First-principles data

We ran rev-vdW-DF2 on an ordered monolayer of the carboxylic acid C19H38O2 (R-COOH → RCOO* + ½ H2, R = octadecyl) on pristine Cu(100) (3.94 molecules per nm², 1 per cell) (remark: this kind of calculation missed its lab check; such tilts were far too large) and found that its tilt angle of the tails relative to the surface normal is 47 deg.